Computed values

HSE predicts that wurtzite AlN with Sr on 25% of the cation sites and Ge on 25% of the cation sites (stress-free, one quasi-random Al24Sr12Ge12N48 cell) has a longitudinal sound velocity v$_{33}$^D of 7.57 km s⁻¹.

RPBE on rescaled r²SCAN geometries gives a free-standing 1.21 nm thick (110) film of elemental rhodium (space group Fm-3m) (thickness: 9 atomic layers, top-side adsorbate: ordered N at 9.8 atoms/nm², temperature: 300 K, transport direction: [001]) (remark: not checked against measurements; functionals differ widely on its moments) a G$_{ball}$/W of 17.4 G₀/nm, a ballistic conductance per unit cross-sectional area of 1.10 ×10¹⁵ S/m², an area-normalized ballistic conductance relative to bulk of 0.472, a ratio of electrical conductivity to that of the bulk for a common constant relaxation time of 0.203 and a G$_{bal}$/G$_{bal}$,clean along the same crystal direction of 0.692.

r²SCAN predicts that an ordered alloy with P on 1 of 8 As sites in gallium monoarsenide (space group F-43m) (modeled as electrically neutral Ga$_{8}$As$_{7}$P in a F-43m cell) (remark: good to about 1 Å³) has a solute-induced change in volume ΔV per atom of phosphorus, referenced to the pure matrix of -5.4 Å³.

r²SCAN ΔSCF gives the nearest metal to an H on metal at an O vacancy holding one H (charge -1; with two electrons trapped on metals) in amorphous indium-zinc oxide (1:5 In:Zn) (remark: not checked against measurements; a learned potential made the glass; without the cell's charged background, about 0.2 eV higher per unit of positive charge; most sites may ionize in a larger cell; some sites include a lasting rearrangement of the glass; most sites are probably less stable than at charge +1) an average Zn 2p binding energy shift for 16 sites occupied by Zn, with respect to the Zn average in the defect-free film of 0.19 eV, a lowest Zn 2p chemical shift from the mean zinc binding energy in the defect-free film (16 sites where the atom is zinc) of -0.29 eV and a Zn 2p BE shift vs. the defect-free film's Zn mean (highest of 16 sites occupied by Zn) of 0.65 eV.

r²SCAN+rVV10 gives the etch step (*Si)2SiBr2 → the surface without it + SiBr2(g) (SiBr2 leaving; once the site has reacted with 1 HBr) on H/Si(111) at a coverage of one H on every top-layer Si atom (periodic slab with a lateral area of 1.15 nm²) (remark: the saddle may be that of another motion) a zero-point contribution to the activation barrier of -0.09 eV.

r²SCAN+rVV10 predicts that one Zr atom on a free-standing 1H-MoSe$_{2}$ sheet with a MoSe3 vacancy complex cut from the top side, three Se neighbours of the missing Mo being absent (adsorbed from above) has a QTAIM charge of Zr of 1.57 e, a Hirshfeld spin moment of Zr of 0.00 Bohr magnetons, a total magnetic moment of 0.0 Bohr magnetons, a shortest Zr–Se interatomic distance of 2.61 angstrom and a shortest Zr–Mo interatomic distance of 2.88 angstrom.

BEEF-vdW on rev-vdW-DF2 geometries gives an ordered monolayer of the amine C4H11N (R-NH2 → RNH2*, R = butyl) on Al$_{2}$O$_{3}$(1-102) (α phase, clean surface) (coverage 2.74 molecules nm⁻², 2 per surface cell) (remark: this kind of calculation missed its lab check; such changes were mostly too negative) a surface-dipole contribution to the work function change on coating (vacuum-level step, no band bending) of -1.85 eV.

PBEsol with spin-orbit coupling predicts that an NbOI2-type monolayer of NbOClI (Cl and I on alternate bridges, with the metals paired across Cl) (relaxed from a polar start) (remark: not checked against measurements) has a valence band maximum relative to the vacuum above (at X) of -5.716 eV and an E$_{CBM}$(Y) − E$_{vac}$ (top side) of -5.016 eV.

rev-vdW-DF2 gives a single Ir dopant replacing a host atom 1.4 Å under the Mo(100) surface (remark: this method missed its lab check on pure metals) an Ir-for-Mo substitution energy vs. solid iridium and molybdenum of 0.20 eV and a segregation energy relative to the equivalent site 4.6 Å below the surface (negative if this site is favored) of 0.14 eV.

HSE predicts that an O vacancy with 2 N in place of 2 O beside it near the interface of monoclinic HfO2(001) on amorphous SiO2 (0.2 Å into the monoclinic HfO2 from interface 1) (remark: one site in one model; the defect moves or rebonds away from this site; this method missed its lab check) has a 29Si isotropic hyperfine interaction at the main spin-bearing atom, charge state -1 of -295.6 MHz.

PBE0-D4//rev-vdW-DF2 gives solid C4N4S4Si (SMILES S=C=N[Si](N=C=S)(N=C=S)N=C=S) (molecular solid crystallizing in I41/a, primitive cell containing 8 formula units) (remark: the same calculation in rev-vdW-DF2 missed its lab check on differences between like compounds) a static sublimation energy without vibrational contributions of 122.6 kJ mol⁻¹, a molar sublimation enthalpy Δ_subH_m(298 K) of 118.4 kJ mol⁻¹ and a D4 dispersion contribution to the static sublimation energy of 132.1 kJ mol⁻¹.

r²SCAN gives the (11-22) twin boundary of WC-structure TaN doped with H on an interstitial site (most energetically favourable interstice, solute density of one atom per 0.84 nm²) (remark: not checked against measurements) an E$_{segr}$ vs interstitial solute in bulk TaN (<0 = bound) of -1.52 eV.

ωB97M-V/SMD//B3LYP-D4 gives the attack of the HO$_{2}$⁻ anion on the Si-N bond of the silicon nitride model cluster Si(NH$_{2}$)F$_{2}$-N(SiH$_{3}$)$_{2}$ in aqueous solution, cleaving it with the O-O bond of the anion preserved (3 additional explicit H₂O, etchant at 1 mol L⁻¹, associative reaction path) (remark: this method missed its lab check; probably overstates the barrier, as another protonated group would leave first; ωB97M-V's Si-N barriers are far below those from measured etch rates) a gas-phase electronic energy component of the Gibbs free energy of activation at 25 °C of 107.3 kJ mol⁻¹, a continuum solvation contribution to ΔG‡ at 25 °C of -45.4 kJ mol⁻¹, a ΔZPE term of the free-energy barrier ΔG‡ at 25 °C of -5.7 kJ mol⁻¹, a ΔH$_{therm}$ contribution to ΔG‡(25 °C) of 0.3 kJ mol⁻¹ and an entropic barrier −TΔS‡ at 25 °C of -4.0 kJ mol⁻¹.

RPBE//rev-vdW-DF2 predicts that Cu(C$_{2}$H$_{5}$) adsorbed on Al/Cu-terminated η2-CuAl (001) (b < c < a axis convention) (remark: the same calculation in rev-vdW-DF2 missed its lab check) has a formation energy referenced to solid Cu and gas-phase CH$_{4}$ and H$_{2}$ of 1.67 eV.

r²SCAN predicts that an In atom (bonded to 6 O; 3.74 Å from the defect) at an O vacancy (charge +2; the missing O was bonded to 3 In and 1 Zn; nearest metals Zn at 2.0 Å, In at 2.4 Å, In at 2.5 Å, In at 2.6 Å and In at 3.3 Å) in amorphous indium-zinc oxide (2:1 In:Zn) (remark: not checked against measurements; a learned potential made the glass; without the cell's charged background, about 0.2 eV higher per unit of positive charge; with the core hole its sign may differ) has an initial-state contribution to the In 1s binding energy shift from the average over In atoms in the defect-free film of 0.16 eV and a ΔE$_{B}$(In 1s, initial state) with respect to the same site in the defect-free cell of 0.24 eV.

RPBE on rescaled r²SCAN geometries gives a free-standing 1.01 nm diameter [110] nanowire of ScAl (space group Pm-3m) (20 atoms per repeat, as Al10Sc10, 300 K, current along the wire) (remark: not checked against measurements; very sensitive to the Fermi level) a Sharvin conductance of 1.81 G₀, a ballistic conductance per unit cross-sectional area of 0.170 ×10¹⁵ S/m², an area-normalized ballistic conductance relative to bulk of 0.438, a ratio of electrical conductivity to that of the bulk for a common constant relaxation time of 0.153 and a majority-spin ballistic conductance fraction G$_{maj}$/(G$_{maj}$ + G$_{min}$) of 60 %.

G0W0@ωB97X-D3(BJ)//ωB97X-D3(BJ) gives gaseous Ni(CO)3(NCMe) (name: (acetonitrile)tricarbonylnickel) (remark: not checked against measurements) a binding energy of the occupied level numbered 7 from the HOMO, degenerate sets counted once of 16.0 eV, a binding energy of the occupied level numbered 8 from the HOMO, degenerate sets counted once of 16.8 eV, a binding energy of the occupied level numbered 9 from the HOMO, degenerate sets counted once of 18.1 eV, a binding energy of the occupied level numbered 10 from the HOMO, degenerate sets counted once of 18.3 eV, a binding energy of the occupied level numbered 11 from the HOMO, degenerate sets counted once of 18.6 eV and a binding energy of the occupied level numbered 12 from the HOMO, degenerate sets counted once of 25.6 eV.

LAK on r²SCAN geometries gives the 42 Zn atoms in amorphous In-Ga-Zn oxide (In:Ga:Zn = 1:3:6) (defect-free, quenched sample 6) (remark: such values missed their lab check; a learned potential made the glass) a mean abs(C_Q) of Zn-67 over all sites of 21.9 MHz, a ⁶⁷Zn QCC C_Q (mean magnitude over the 37 atoms with oxygen coordination number 4) of 22.3 MHz and a ⁶⁷Zn QCC C_Q (mean magnitude over the 4 atoms with oxygen coordination number 5) of 20.4 MHz.

HSE06 on r²SCAN geometries predicts that an O atom (bonded to 3 Zn; 2.98 Å from the defect) at an O vacancy holding one H (charge -1; as H on metal; the missing O was bonded to 1 In, 1 Ga and 1 Zn; nearest metals Ga at 1.5 Å, Zn at 1.7 Å, In at 2.3 Å, Zn at 3.0 Å and Zn at 3.3 Å) in amorphous InGaZnO4 of low density (5.24 g/cm³) (remark: such values missed their lab check; a learned potential made the glass; it may ionize in a larger cell; metals trap two of the electrons, and in HSE06 such forms are almost never as stable as charge +1; the sign means little, as η is near 1) has an oxygen-17 quadrupolar coupling C_Q of -3.27 MHz.

r²SCAN gives an O atom (bonded to 3 In; 2.89 Å from the defect) at interstitial H (charge -1; as a hydroxyl; nearest metals In at 2.6 Å, In at 2.7 Å, In at 2.7 Å, In at 2.9 Å and In at 3.5 Å) in non-crystalline In$_{2}$O$_{3}$ (remark: such values missed their lab check; a learned potential made the glass; it may ionize in a larger cell; metals trap two of the electrons, and in HSE06 such forms are almost never as stable as charge +1; includes a lasting rearrangement of the glass) an oxygen-17 quadrupolar coupling C_Q of 5.49 MHz and an electric field gradient asymmetry parameter of 0.29.

HISS gives aluminum-site chromium in wurtzite aluminium nitride (total spin moment of 2 μB in the +1 charge state and 3 μB in the 0 charge state) (remark: such barriers missed their lab check, and real ones can be far lower) a Marcus-theory energy barrier to electron capture, initial charge +1 of 2.35 eV, a classical hole capture barrier at charge 0 from the configuration coordinate diagram of 0.88 eV and a Marcus hole-capture barrier, q = 0 of 0.65 eV.

TASK on r²SCAN geometries gives F-43m AlP containing 3.8×10²⁰ cm⁻³ of Si_P defects (1.56% of P sites) (neutral impurities periodically arranged on sites of -43m symmetry, undoped crystal's r2SCAN cell dimensions, no spin-orbit interaction) (remark: not checked against measurements; another form is close in energy, and other methods may prefer it; its carriers are neither clearly free nor bound) a supercell magnetic moment per dopant atom of 1 Bohr magnetons, a magnetisation projected onto the Si atom of 0.15 Bohr magnetons and a spin magnetic moment on the atoms coordinating Si of 0.07 Bohr magnetons.

DD-RSH-CAM gives an interstitial aluminum atom in monoclinic diarsenic triselenide a r$_{min}$(Al–Se), charge state q = -1 of 2.36 angstrom.

r²SCAN+rVV10 predicts that Hf(N(CH3)2)4 on the bare (100) surface of TaC (molecularly adsorbed at 0.78 per nm²) has an adsorbate net charge from Bader analysis of -0.21 e and a work function change upon adsorption of -0.81 eV.